Simulation summary

We ran r²SCAN on orthorhombic SnAg₃Ca₄ in Pmm2, #25 and found that its real dielectric function ε_1(633 nm) is -7.8 and its ε″(633 nm) is 13.

We ran r²SCAN on orthorhombic Pd₃NiAs₂ in Ibam, #72 and found that its C_abs/V of a small sphere in water (400–700 nm) is 18 μm²/μm³ and its C_abs/V of a small sphere in water (700–1350 nm) is 6.9 μm²/μm³.